LAK on r2SCAN geometries gives an O atom (bonded to 1 In, 1 Ga and 1 Zn; 3.80 Å from the defect) at interstitial H (charge -1; as H on metal; nearest metals In at 1.8 Å, Ga at 2.0 Å, Zn at 2.0 Å, Ga at 2.8 Å and Ga at 3.1 Å) in a-In–Ga–Zn–O with cation ratio In:Ga:Zn = 3:2:1 (remark: such values missed their lab check; a learned potential made the glass; usually not the lowest form at this charge) a ¹⁷O NMR quadrupolar coupling parameter C_Q of 5.40 MHz.
HSE06 on r2SCAN geometries gives an O atom (bonded to 2 In and 1 Ga; 2.48 Å from the defect) at interstitial H (charge +1; as a hydroxyl; nearest metals Ga at 2.3 Å, Ga at 2.4 Å, In at 2.5 Å, Ga at 3.0 Å and In at 3.0 Å) in amorphous In-Ga oxide (In:Ga = 1:2) (remark: such values missed their lab check; a learned potential made the glass) a ¹⁷O NMR quadrupolar coupling parameter C_Q of -3.94 MHz.
LAK on r2SCAN geometries predicts that an O atom (bonded to 1 In and 2 Ga; 3.10 Å from the defect) at interstitial H (charge -1; as a hydroxyl; nearest metals Ga at 2.5 Å, In at 2.7 Å, Ga at 2.7 Å, Ga at 2.9 Å and Ga at 2.9 Å) in amorphous indium gallium oxide with an atomic In:Ga ratio of 1:5 (remark: such values missed their lab check; a learned potential made the glass; metals trap two of the electrons, and in HSE06 such forms are almost never as stable as charge +1) has a ¹⁷O NMR quadrupolar coupling parameter C_Q of 4.61 MHz.
LAK on r2SCAN geometries gives an O atom (bonded to 2 Ga and 1 Zn at 1.84 to 2.06 Å) in amorphous gallium zinc oxide with an atomic Ga:Zn ratio of 5:1 (defect-free quenched configuration #3) (remark: such values missed their lab check; a learned potential made the glass) a ¹⁷O NMR quadrupolar coupling parameter C_Q of 4.79 MHz.